Calculated properties

We ran r2SCAN+D3(BJ) on Cl_Se (site 1 of 2) in epsilon-InSe (space group No. 187) (substituted fraction x = 1/16) and found that its lattice constant a is 4.032 Å, its lattice constant c is 16.82 Å, its mean distance from the doped site to its 3 nearest neighbours is 2.748 Å and its change in volume per atom is 0.041 %.